Calculations on a Zn-on-Ni substitution (ZnNi) in NiAu3 [C2/m, No. 12] (1/8 substitution) with optB88-vdW (remark: doubtful: it includes the strain energy of another functional's geometry) yield a substitution energy of -1.15 eV.